Calculations on Sr4Cd2Bi3Sb (space group Cm, monoclinic) with PBEsol yield a formation energy of -0.77 eV per atom.
Calculations on CoNi (space group P-6m2, hexagonal) with PET-OMat-S (machine-learned potential) yield a formation energy of 0.00 eV per atom.